r²SCAN run on ZrTa14Nb (space group Cmmm) finished: interband ε2 (0.5 eV) = 51, interband ε2 (0.75 eV) = 17, interband ε2 (1 eV) = 11, interband ε2 (1.25 eV) = 9.9, interband ε2 (1.5 eV) = 8.4, interband ε2 (2 eV) = 6.0
r²SCAN run on SrY4Zn5 (space group P4/mmm) finished: interband ε2 (0.5 eV) = 42, interband ε2 (0.75 eV) = 25, interband ε2 (1 eV) = 20, interband ε2 (1.25 eV) = 19, interband ε2 (1.5 eV) = 19, interband ε2 (2 eV) = 17
r²SCAN run on Zn2IrRuCo2Ta2 (space group P-4m2, #115) finished: interband ε2 (3 eV) = 19, interband ε2 (5 eV) = 11
r²SCAN run on Cu8SeS5 (space group F-43m) finished: interband ε2 (3 eV) = 3.8, interband ε2 (5 eV) = 10
r²SCAN run on GaTa2Zr (space group Cmcm, #63) finished: interband ε2 (0.5 eV) = 75, interband ε2 (0.75 eV) = 48, interband ε2 (1 eV) = 32, interband ε2 (1.25 eV) = 27, interband ε2 (1.5 eV) = 22, interband ε2 (2 eV) = 17
r²SCAN run on Ni6NbZr (space group P-6m2, #187) finished: interband ε2 (3 eV) = 19, interband ε2 (5 eV) = 8.4
r²SCAN run on Sn5In6Sr (space group Immm, #71) finished: interband ε2 (0.5 eV) = 171, interband ε2 (0.75 eV) = 105, interband ε2 (1 eV) = 75, interband ε2 (1.25 eV) = 55, interband ε2 (1.5 eV) = 45, interband ε2 (2 eV) = 31
r²SCAN run on AlV3B4 (space group Pmmm, #47) finished: interband ε2 (3 eV) = 16, interband ε2 (5 eV) = 10
r²SCAN run on InZn2Rh5Y2 (space group P4/mbm, #127) finished: interband ε2 (0.5 eV) = 67, interband ε2 (0.75 eV) = 36, interband ε2 (1 eV) = 24, interband ε2 (1.25 eV) = 29, interband ε2 (1.5 eV) = 28, interband ε2 (2 eV) = 16
r²SCAN+rVV10 run on B2 BiU finished: interband ε2 (0.5 eV) = 32, interband ε2 (0.75 eV) = 25, interband ε2 (1 eV) = 29, interband ε2 (1.25 eV) = 25, interband ε2 (1.5 eV) = 20, interband ε2 (2 eV) = 21
r²SCAN run on Ca3AgGe3 (space group Cmcm) finished: interband ε2 (3 eV) = 13, interband ε2 (5 eV) = 5.8
r²SCAN run on Zn4Ag2Zr3 (space group P-3m1, #164) finished: interband ε2 (3 eV) = 16, interband ε2 (5 eV) = 6.6
r²SCAN run on Mo3V8 (space group C2/m, #12) finished: interband ε2 (0.5 eV) = 121, interband ε2 (0.75 eV) = 55, interband ε2 (1 eV) = 31, interband ε2 (1.25 eV) = 27, interband ε2 (1.5 eV) = 29, interband ε2 (2 eV) = 27
r²SCAN run on Al4Ga3AgCa2 (space group P-4m2, #115) finished: interband ε2 (3 eV) = 23, interband ε2 (5 eV) = 5.7
r²SCAN run on LaCu5P3 (space group Cmcm) finished: interband ε2 (0.5 eV) = 28, interband ε2 (0.75 eV) = 16, interband ε2 (1 eV) = 13, interband ε2 (1.25 eV) = 15, interband ε2 (1.5 eV) = 18, interband ε2 (2 eV) = 18
r²SCAN run on IrHf6Sb2 (space group P-62m, #189) finished: interband ε2 (0.5 eV) = 40, interband ε2 (0.75 eV) = 38, interband ε2 (1 eV) = 26, interband ε2 (1.25 eV) = 26, interband ε2 (1.5 eV) = 27, interband ε2 (2 eV) = 23
r²SCAN run on Au3Yb5 (space group I4/mcm, #140) finished: interband ε2 (0.5 eV) = 80, interband ε2 (0.75 eV) = 53, interband ε2 (1 eV) = 42, interband ε2 (1.25 eV) = 33, interband ε2 (1.5 eV) = 26, interband ε2 (2 eV) = 16
r²SCAN run on Zn6ScCa5 (space group Cmmm, #65) finished: interband ε2 (0.5 eV) = 64, interband ε2 (0.75 eV) = 37, interband ε2 (1 eV) = 18, interband ε2 (1.25 eV) = 12, interband ε2 (1.5 eV) = 9.3, interband ε2 (2 eV) = 9.2
r²SCAN run on PtPdCo2Si2 (space group P4mm, #99) finished: interband ε2 (3 eV) = 15, interband ε2 (5 eV) = 11
r²SCAN run on CuNi3Ca2Si4 (space group P-4m2, #115) finished: interband ε2 (0.5 eV) = 89, interband ε2 (0.75 eV) = 45, interband ε2 (1 eV) = 30, interband ε2 (1.25 eV) = 18, interband ε2 (1.5 eV) = 14, interband ε2 (2 eV) = 11
r²SCAN run on InRu5Hf4 (space group P4/mmm, #123) finished: interband ε2 (3 eV) = 20, interband ε2 (5 eV) = 12
r²SCAN run on Ag2IrCa3 (space group Cmmm, #65) finished: interband ε2 (3 eV) = 5.4, interband ε2 (5 eV) = 4.6
r²SCAN run on Ru3Ga2Ge (space group Cmmm) finished: interband ε2 (0.5 eV) = 36, interband ε2 (0.75 eV) = 11, interband ε2 (1 eV) = 4.9, interband ε2 (1.25 eV) = 2.9, interband ε2 (1.5 eV) = 2.7, interband ε2 (2 eV) = 6.9
r²SCAN run on Mo7Sc6 (space group R-3m, #166) finished: interband ε2 (3 eV) = 15, interband ε2 (5 eV) = 10
r²SCAN run on rutile PtO2 (space group P42/mnm) finished: interband ε2 (0.5 eV) = 4.2, interband ε2 (0.75 eV) = 2.0, interband ε2 (1 eV) = 1.2, interband ε2 (1.25 eV) = 0.90, interband ε2 (1.5 eV) = 0.80, interband ε2 (2 eV) = 1.4
r²SCAN run on IrMnCaSi2 (space group I-4m2, #119) finished: interband ε2 (3 eV) = 11, interband ε2 (5 eV) = 7.1
r²SCAN+rVV10 run on Ni2NbSe3 (space group P2_1/m, #11) finished: interband ε2 (0.5 eV) = 20, interband ε2 (0.75 eV) = 13, interband ε2 (1 eV) = 8.7, interband ε2 (1.25 eV) = 8.2, interband ε2 (1.5 eV) = 8.7, interband ε2 (2 eV) = 12
r²SCAN run on Al2Co3Fe (space group P4/mmm, #123) finished: interband ε2 (0.5 eV) = 29, interband ε2 (0.75 eV) = 24, interband ε2 (1 eV) = 18, interband ε2 (1.25 eV) = 22, interband ε2 (1.5 eV) = 20, interband ε2 (2 eV) = 22
r²SCAN run on AlZn2Pt2PdHf3 (space group Amm2, #38) finished: interband ε2 (0.5 eV) = 52, interband ε2 (0.75 eV) = 38, interband ε2 (1 eV) = 21, interband ε2 (1.25 eV) = 16, interband ε2 (1.5 eV) = 18, interband ε2 (2 eV) = 26
r²SCAN run on Bi2AgPd6 (space group C2/m, #12) finished: interband ε2 (0.5 eV) = 96, interband ε2 (0.75 eV) = 55, interband ε2 (1 eV) = 36, interband ε2 (1.25 eV) = 27, interband ε2 (1.5 eV) = 22, interband ε2 (2 eV) = 18
r²SCAN run on Ga2CuZr6 (space group P-62m, #189) finished: interband ε2 (0.5 eV) = 49, interband ε2 (0.75 eV) = 34, interband ε2 (1 eV) = 19, interband ε2 (1.25 eV) = 19, interband ε2 (1.5 eV) = 27, interband ε2 (2 eV) = 22
r²SCAN run on NiTaHfP (space group P2_1/m, #11) finished: interband ε2 (3 eV) = 15, interband ε2 (5 eV) = 12